DFT results

[DFT-PBEsol] SrOsF6 (R-3): largest local spin magnetic moment μ_spin = 1.147 μ_B
[HISS] AuFePd₄ (Pmmm), ↑↓↑↓ spin order: largest local spin magnetic moment μ_spin = 3.674 μ_B, ΔE vs. the FM-start solution = 79.41 meV per Fe atom
[BLYP] Cs2MnCl5Br (I4mm), spins parallel: largest local spin magnetic moment μ_spin = 2.924 μ_B
[DFT-r2SCAN] CrFe₃Li₄O₈ (P2/m), (001) biaxial strain, ε = -2.4%: largest local spin magnetic moment μ_spin = 4.092 μ_B, strain energy per atom = 13.83 meV/atom, mean in-plane stress σ∥ (positive = tensile) = -10.24 GPa
[BEEF-vdW] Cd₂FeHgTe₄ (Pmm2), uniaxial strain ∥ [010]: +1.5%: largest local spin magnetic moment μ_spin = 3.215 μ_B
[DFT-r2SCAN] CdF₆Mo (R3̄): largest local spin magnetic moment μ_spin = 1.710 μ_B
[DFT-HSE06] CsNiO₂ (Cmcm), magnetic moments reversed on every other (110) plane: largest local spin magnetic moment μ_spin = 0.551 μ_B
[DFT-PBEsol] SrCr2O5 (P21/m): largest local spin magnetic moment μ_spin = 1.484 μ_B
[DFT-HSE06] CuF₆Zr (P2₁/c): largest local spin magnetic moment μ_spin = 0.844 μ_B
[DFT-r2SCAN] CuO₃Ti (Pnma): largest local spin magnetic moment μ_spin = 0.642 μ_B
[r2SCAN+D3(BJ)] CaCu₃O₄ (Cmmm), uniaxial strain ∥ [010]: -1%: largest local spin magnetic moment μ_spin = 0.571 μ_B
[DFT-HSE06] CaCs₂Mn₂Te₄ (C2/m), at the lattice parameters of Cs₂CaCd₂Te₄: largest local spin magnetic moment μ_spin = 4.496 μ_B
[rev-vdW-DF2] Pt₂S₁₀Sn₂V (P3̄m1): largest local spin magnetic moment μ_spin = 1.179 μ_B
[WC] AgFeO2 (P63/mmc), spins parallel: largest local spin magnetic moment μ_spin = 0.969 μ_B
[DFT-HSE06] MgNiO₆Sn₂ (R3), magnetic moments reversed on every other (101̄1) plane: largest local spin magnetic moment μ_spin = 1.737 μ_B
[DFT-HSE06] B₄Co₂Mn (Immm), magnetic ordering: 90° spiral: largest local spin magnetic moment μ_spin = 2.790 μ_B